Calculated properties

Compound  Space group  System  Functional  Remark  Result
Ba3TaSn2O9  P4/mmm  -  PBE  -  volumetric mass density 7.194 g cm⁻³; average nearest-neighbour interatomic distance 2.238 Å; a-axis lattice constant 4.197 Å; unit-cell edge length c 12.77 Å; mean distance d_avg of the 6 nearest atoms from the Sn site 2.137 Å
GaSc3O6  R3  +2% equibiaxial strain in (0001), other strain components zero  r²SCAN+rVV10  -  electron band mass 1.89 m_e
CuMnV2Te7  C2  -  vdW-DF-C09  -  DOS within ~0.4 eV of EF 0.635 states/eV per atom; spin polarization near the Fermi level 4.76 %; highest spin magnetic moment among all atomic sites 3.305 μB
AgAuCl2  R-3m  -  PBEsol  -  atomic volume 20.1 Å^3/atom
ordered Ga0.875Al0.125As  Cm  -  PBE+D3(BJ)  doubtful: the gap is so narrow that the bands may be inverted  hole effective mass (harmonic mean over directions) 0.049 m_e
calcium chloride (CaCl2)  -  two-dimensional crystal, uniaxially strained in-plane by +1.5%, normal to a shortest lattice vector  PBEsol  -  E(ε) − E(0) 0.792 meV atom⁻¹; uniaxial stress (tension positive) 0.363 N/m
Li2MgSb  P4/mmm  -  PET-OMAD-S (machine-learned potential)  without LO-TO splitting  maximum zone-center phonon frequency (no LO-TO splitting) 314 cm^-1
ordered W0.5Mo0.5Se2  P-6m2  +3% equibiaxial strain in (0001), other strain components zero  GFN1-xTB (tight binding)  without LO-TO splitting  maximum zone-center phonon frequency (no LO-TO splitting) 291 cm^-1